## cubic diamond (C), start: r²SCAN
G0W0 from r2SCAN results
least direct gap by G0W0 from r2SCAN: 7.60 eV
excess of the least direct gap over the band gap by G0W0 from r2SCAN: 1.84 eV
experimental value: smallest direct gap 7.12 eV (diamond, natural diamond, onset of direct absorption, optical absorption)

## dolomite-type SrSn(BO3)2 in R-3, start: r²SCAN
G0W0 from r2SCAN results
least direct gap by G0W0 from r2SCAN: 7.45 eV
excess of the least direct gap over the band gap by G0W0 from r2SCAN: 0.53 eV

## CsNdS₂ in P6₃/mmc, start: r²SCAN
G0W0 from r2SCAN results
remark: 4f levels left out
least direct gap by G0W0 from r2SCAN: 4.29 eV
excess of the least direct gap over the band gap by G0W0 from r2SCAN: 0.41 eV

## Cs₂MgTe₂ in Ibam, start: r²SCAN
G0W0 from r2SCAN results
least direct gap by G0W0 from r2SCAN: 4.25 eV
excess of the least direct gap over the band gap by G0W0 from r2SCAN: 0.25 eV

## InGaSnO₅ in P2/m, start: r²SCAN
G0W0 from r2SCAN results
least direct gap by G0W0 from r2SCAN: 3.89 eV
excess of the least direct gap over the band gap by G0W0 from r2SCAN: 0.01 eV

## Mg3HgS4 in P-43m, start: r²SCAN
G0W0 from r2SCAN results
least direct gap by G0W0 from r2SCAN: 3.69 eV
excess of the least direct gap over the band gap by G0W0 from r2SCAN: 0.00 eV

## Zn₂Si₂SbAs₃ in C2, start: r²SCAN
G0W0 from r2SCAN results
least direct gap by G0W0 from r2SCAN: 1.50 eV
excess of the least direct gap over the band gap by G0W0 from r2SCAN: 0.00 eV

## SrCaZn2As3 in C2/m, start: r²SCAN
G0W0 from r2SCAN results
least direct gap by G0W0 from r2SCAN: 1.06 eV
excess of the least direct gap over the band gap by G0W0 from r2SCAN: 0.04 eV